Computed values

[DFT-PBE] VCrSi₄ (P2): largest on-site spin moment = 0.000 μB
[DFT-PBE] Ni₃Sn₃Sb (Cm): atomic volume = 18.5 A^3/atom
[vdW-DF] Ba3WSe6 (Fm-3m): E_form = -1.26 eV/atom
[DFT-PBE] CaH4ZnO4, sheet, -1% biaxial strain in its plane: ionisation energy = 4.33 eV
[DFT (LDA)] magnetite (ferrosoferric oxide), +1% [001] uniaxial strain: magnetization M = 0.57 μ_B/atom; vs expt.: unstrained Fe3O4 (Fd-3m): saturation moment per atom = 0.586 μB (approximate)
[SevenNet-l3i5 (machine-learned potential)] TaNb3O8 (Cmmm), +2% biaxial strain in the (001) plane, other dimensions held: energy difference ΔE with respect to the unstrained lattice = 15.55 meV per atom, average of the two in-plane principal stresses (tension taken as positive) = 9.671 GPa
[WC] Ti2TaVO8 (Pmm2), +4.5% shear strain between [100] and [001]: theoretical band gap = 0.00 eV
[DFT-PBEsol] TiSi₂N₄ (R3m): hole conductivity effective mass (directional harmonic mean) = 0.996 m0
[DFT-PBEsol] Ba₃SnS₅ (I4/mcm), +3% equibiaxial strain in (001): hole conductivity effective mass (directional harmonic mean) = 0.713 m0, energy difference ΔE with respect to the unstrained lattice = 7.349 meV per atom, average of the two in-plane principal stresses (tension taken as positive) = 1.372 GPa
[RPBE] VZrCN (P3m1): DOS within ~0.2 eV of EF = 0.773 states/eV per atom, mean magnitude of the group velocity on the Fermi surface = 2.384 10⁵ m/s, spin polarization around the Fermi energy = -6.79 %, largest on-site spin moment = 0.202 μB
[SevenNet-0 (machine-learned potential)] YSi₂TaO₈ (I4̄m2), under +4.5% shear between [001] and [110]: energy difference ΔE with respect to the unstrained lattice = 5.371 meV per atom, shearing stress = 3.378 GPa
[SCAN] AlBNAs (P-6m2), +1% biaxial strain in the (0001) plane: hole conductivity effective mass (directional harmonic mean) = 1.010 m0